First-principles data

orthorhombic V6CrMn (Cmmm) (under an applied pressure of 5 GPa) was studied in SevenNet-l3i5 (machine-learned potential), where its cell volume per atom equals 12.5 Å³/atom. YVO4 (I41/amd) (+2% biaxial strain in the (100) plane) was studied in SCAN+rVV10, where its effective mass of electrons equals 1.17 m_0. Within DFT (LDA), cubic Na3SbSe4 (under an applied pressure of 3 GPa) is found to have a theoretical smallest valence-to-conduction band gap at the same k-point of 0.602 eV. tetragonal ordered Hf0.25Zr0.75O2 (I-42m) ((100) in-plane biaxial strain of +1.5%, no out-of-plane cell relaxation) was studied in DFT (r2SCAN), where its median photon energy of the optical transitions equals 8.657 eV, its strain energy Es equals 6.373 meV atom⁻¹ and its average in-plane normal stress (+ tensile, − compressive) equals 6.261 GPa. ScRhPtSn (I-4m2) was studied in DFT (r2SCAN), where its E_form equals -0.93 eV/atom. Mo3Co2NiSi3 (P3m1) was studied in LAK (remark: doubtful: it includes the strain energy of another functional's geometry), where its E_form equals 0.22 eV/atom. Within hybrid DFT (HSE06), Ca4P2ClI (R-3m) is found to have a theoretical band gap of 2.44 eV. Within TASK, BeZnHg3Te5 (Pm) (-3% biaxial strain in the (001) plane) is found to have a theoretical smallest valence-to-conduction band gap at the same k-point of 0.599 eV. Within PBEsol+SOC, OsCoSn4 (I422) is found to have an electronic density of states near the Fermi level (within about 0.2 eV) of 0.576 states/eV per atom. Within DFT (r2SCAN), tetragonal Al2GaP2As (I4mm) is found to have an electronic density of states near the Fermi level (within about 0.2 eV) of 0.383 states/eV per atom. CaCdZnSe3 (Imm2) was studied in PBEsol+D3(BJ), where its cell volume per atom equals 27.0 Å³/atom. Within DFT-PBEsol, orthorhombic Sr2CuPAs (Cmc21) is found to have an E_form of -0.82 eV/atom. Within DFT (r2SCAN), cubic Ta7Co (Im-3m) is found to have a B0 of 204 GPa. monoclinic CoFe8Pt3 (P2/m) was studied in DFT-PBEsol, where its cell volume per atom equals 12.3 Å³/atom. Within DFT-PBEsol, Zn2SnTe4 (I-42m) is found to have a cell volume per atom of 31.0 Å³/atom. Within hybrid DFT (HSE06), cubic Cu2Sn3Pb (Pn-3m) (remark: doubtful) is found to have an electronic density of states near the Fermi level (within about 0.4 eV) of 0.489 states/eV per atom. AuCu2Hg (I-4m2) was studied in hybrid DFT (HSE06), where its cell volume per atom equals 15.7 Å³/atom. Within PET-OMat-S (machine-learned potential), VMnFeGa (F-43m) is found to have a lowest ω_opt(Γ) (< 0 if imaginary) of 203.6 cm⁻¹. Within MACE-MPA-0 (machine-learned potential), monoclinic Ti3N2O (C2/m) (same cell size and shape as Ti3C2O) is found to have a VRH shear modulus G of 103.8 GPa, a Hill-averaged Young's modulus of 264.4 GPa, a ν_VRH of 0.274, a speed of sound (longitudinal, polycrystalline) of 8.047 km s⁻¹, a transverse acoustic velocity vT in polycrystalline form of 4.491 km s⁻¹ and a Debye temperature from elastic constants of 688.9 K. Mo2VReTe8 (Imm2) (+2% biaxial strain in the (010) plane) was studied in PBEsol+DMFT, where its theoretical band gap equals 0.24 eV. Within PET-OMat-S (machine-learned potential), Y3C (R-3m) is found to have a cell volume per atom of 25.5 Å³/atom. rhombohedral Co2AgAl4 (R-3m) (AFM, alternating (11-20) planes) was studied in DFT (r2SCAN) (remark: doubtful: it includes the strain energy of another functional's geometry), where its ΔE vs. the FM-initialized calculation equals 45.43 meV per Co atom. tetragonal LaCr2SiGeC (P4mm) was studied in hybrid DFT (HSE06), where its cell volume per atom equals 15.5 Å³/atom. Within r2SCANh, trigonal ordered GeZnSe0.5Te1.5 (P3m1) (same cell size and shape as Sn2Zn2SeTe3) is found to have a theoretical smallest valence-to-conduction band gap at the same k-point of 0.799 eV.